Simulation summary

When adsorbed atomic N on the (0001) surface of Ru in P63/mmc (unreconstructed, with the B step (close-packed, with a triangular microfacet), on the vicinal (01-19) surface with terraces 10.5 Å wide on average, between A and B steps in turn, one N per 8.1 Å of step) is calculated with r²SCAN+rVV10 on rescaled PBEsol geometries (remark: not checked against measurements), the step-edge binding energy Eb (most favourable terrace site to most favourable step site, positive for attraction to the step) is -0.34 eV, the ΔE_step per unit step length (N, terrace → step) is 41 meV/Å, the log10 enrichment factor of the preferred step site over the preferred terrace site from dilute-limit Boltzmann statistics at 25 °C is -5.7, the log10 enrichment factor of the preferred step site over the preferred terrace site from dilute-limit Boltzmann statistics at 200 °C is -3.6 and the log10 enrichment factor of the preferred step site over the preferred terrace site from dilute-limit Boltzmann statistics at 400 °C is -2.5.